At the r2SCAN+rVV10 shifted to the HSE06 gap level, Rb2CePmS4 (#10) shows a refractive index at 589 nm (perpendicular to the ab plane) of 1.99, a refractive index at 589 nm (along b) of 2.09 and a refractive index at 589 nm (along a) of 2.09. At the r2SCAN shifted to the HSE06 gap level, BaMo2O5(SeO3)2 (#36) shows a refractive index at 589 nm (along a) of 2.04, a refractive index at 589 nm (along b) of 2.03 and a refractive index at 589 nm (along c) of 2.08. At the r2SCAN+rVV10 shifted to the HSE06 gap level, C10H8N14Zn (#2) shows a refractive index at 589 nm (at 25° from a) of 1.61, a refractive index at 589 nm (at 39° from c) of 1.97 and a refractive index at 589 nm (at 16° from b) of 2.21. At the r2SCAN+rVV10 shifted to the HSE06 gap level, C13H8BrN3O (#2) shows a refractive index at 589 nm (at 42° from c) of 1.60, a refractive index at 589 nm (at 51° from b) of 1.87 and a refractive index at 589 nm (at 31° from a) of 2.44. At the r2SCAN+rVV10 shifted to the HSE06 gap level, Tl2Sc2SnS6 (#12) shows a refractive index at 589 nm (at 25° from c) of 2.95, a refractive index at 589 nm (at 41° from a) of 3.00 and a refractive index at 589 nm (along b) of 3.02. At the r2SCAN shifted to the HSE06 gap level, CsRb3Zn2Pb2 (#6) shows a refractive index at 589 nm (along b) of 4.02, a refractive index at 589 nm (at 28° from a) of 2.66 and a refractive index at 589 nm (at 47° from c) of 5.00. According to r2SCAN shifted to the HSE06 gap, BiCuHfS4 (#74) has a refractive index at 589 nm (along a) of 3.73, a refractive index at 589 nm (along b) of 3.33 and a refractive index at 589 nm (along c) of 3.64. At the r2SCAN+rVV10 shifted to the HSE06 gap level, InSn3Cl7 (#12) shows a refractive index at 589 nm (at 26° from c) of 2.32, a refractive index at 589 nm (at 43° from a) of 2.41 and a refractive index at 589 nm (along b) of 2.48. At the r2SCAN+U shifted to the HSE06 gap level, NpV2O6 (#12) shows a refractive index at 589 nm (along b) of 2.50, a refractive index at 589 nm (at 31° from c) of 2.52 and a refractive index at 589 nm (at 32° from a) of 3.03. At the r2SCAN shifted to the HSE06 gap level, LiHg2IO6 (R-3) shows a refractive index at 589 nm (across c) of 2.23 and a refractive index at 589 nm (along c) of 2.12. According to r2SCAN shifted to the HSE06 gap+SOC, CsCaI2Br (P4/mmm) has a refractive index at 589 nm (across c) of 1.86 and a refractive index at 589 nm (along c) of 1.83. At the r2SCAN+U shifted to the HSE06 gap level, AlVO3 (#1) shows a refractive index at 589 nm (at 31° from b) of 1.91, a refractive index at 589 nm (at 8° from a) of 2.04 and a refractive index at 589 nm (at 27° from c) of 2.11. According to r2SCAN+U shifted to the HSE06 gap, NiFePa2O8 (#82) has a refractive index at 589 nm (across c) of 2.58 and a refractive index at 589 nm (along c) of 2.50. According to r2SCAN shifted to the HSE06 gap, NaCuHfSe3 (#62) has a refractive index at 589 nm (along a) of 2.80, a refractive index at 589 nm (along b) of 3.42 and a refractive index at 589 nm (along c) of 3.24. According to r2SCAN shifted to the HSE06 gap, CaBe2(PO4)2 (P21/c) has a refractive index at 589 nm (at 13° from c) of 1.60, a refractive index at 589 nm (along b) of 1.61 and a refractive index at 589 nm (at 14° from a) of 1.61. As measured, it has a refractive index of 1.601 (hurlbutite, single crystal, at 589 nm, middle principal value). According to r2SCAN shifted to the HSE06 gap, Ca4Nb2O9 (P1) has a refractive index at 589 nm (at 56° from a) of 2.05, a refractive index at 589 nm (at 51° from c) of 2.08 and a refractive index at 589 nm (at 42° from c) of 2.10. According to r2SCAN+U+rVV10 shifted to the HSE06 gap, LiTiCl4 (#10) has a refractive index at 589 nm (at 30° from c) of 1.84, a refractive index at 589 nm (along b) of 1.91 and a refractive index at 589 nm (at 30° from a) of 2.00. Experimentally, LiTiCl4 (phase not stated) has a refractive index of 1.945 (single crystal, greatest principal value). At the r2SCAN shifted to the HSE06 gap level, K3Sc3ZrS8 (#166) shows a refractive index at 589 nm (across c) of 2.59 and a refractive index at 589 nm (along c) of 2.29. At the r2SCAN+rVV10 shifted to the HSE06 gap level, C11H9ClN2O2 (#2) shows a refractive index at 589 nm (at 49° from b) of 1.50, a refractive index at 589 nm (at 33° from a) of 1.96 and a refractive index at 589 nm (at 42° from b) of 2.13. According to r2SCAN+rVV10 shifted to the HSE06 gap, C9H11CuNO3 (#2) has a refractive index at 589 nm (at 10° from a) of 1.57, a refractive index at 589 nm (at 19° from c) of 1.75 and a refractive index at 589 nm (at 31° from b) of 1.80. At the r2SCAN+rVV10 shifted to the HSE06 gap level, C4H8N10O6 (#14) shows a refractive index at 589 nm (at 20° from c) of 1.48, a refractive index at 589 nm (along b) of 2.05 and a refractive index at 589 nm (at 45° from a) of 2.05. At the r2SCAN shifted to the HSE06 gap level, Pb2HfTiO6 (#107) shows a refractive index at 589 nm (across c) of 2.48 and a refractive index at 589 nm (along c) of 2.46. At the r2SCAN shifted to the HSE06 gap level, Na4Ca2TiP4 (#9) shows a refractive index at 589 nm (perpendicular to the bc plane) of 2.96, a refractive index at 589 nm (along b) of 3.02 and a refractive index at 589 nm (along c) of 3.06. According to r2SCAN+rVV10 shifted to the HSE06 gap, C6H4Cl3N (P21) has a refractive index at 589 nm (along b) of 1.66, a refractive index at 589 nm (at 5° from a) of 2.00 and a refractive index at 589 nm (nearly perpendicular to the ab plane) of 2.02. According to r2SCAN shifted to the HSE06 gap+SOC, Tl3PbCl5 (#76) has a refractive index at 589 nm (across c) of 2.32 and a refractive index at 589 nm (along c) of 2.34. According to r2SCAN+U shifted to the HSE06 gap, NaFeZr2F11 (#12) has a refractive index at 589 nm (along c) of 1.49, a refractive index at 589 nm (along b) of 1.52 and a refractive index at 589 nm (perpendicular to the bc plane) of 1.52. According to r2SCAN+rVV10 shifted to the HSE06 gap, Hg3SiS2F6 (P-3m1) has a refractive index at 589 nm (across c) of 2.07 and a refractive index at 589 nm (along c) of 1.89. At the r2SCAN+rVV10 shifted to the HSE06 gap level, Ru2OBr8 (#12) shows a refractive index at 589 nm (nearly perpendicular to the bc plane) of 1.34, a refractive index at 589 nm (along b) of 2.85 and a refractive index at 589 nm (at 3° from c) of 2.98. According to r2SCAN+rVV10 shifted to the HSE06 gap, KAgZnBr4 (#11) has a refractive index at 589 nm (along b) of 1.88, a refractive index at 589 nm (at 52° from a) of 1.89 and a refractive index at 589 nm (at 36° from c) of 1.92. At the r2SCAN+rVV10 shifted to the HSE06 gap level, C4H14Cl4N2Pd (P21/c) shows a refractive index at 589 nm (nearly perpendicular to the bc plane) of 1.85, a refractive index at 589 nm (along b) of 2.13 and a refractive index at 589 nm (at 3° from c) of 2.14. At the r2SCAN+rVV10 shifted to the HSE06 gap level, TlIn2AcBr6 (#146) shows a refractive index at 589 nm (across c) of 2.21 and a refractive index at 589 nm (along c) of 2.26. According to r2SCAN+rVV10 shifted to the HSE06 gap, Li3PaV2Te6 (#12) has a refractive index at 589 nm (perpendicular to the ab plane) of 3.17, a refractive index at 589 nm (along b) of 3.85 and a refractive index at 589 nm (along a) of 3.85.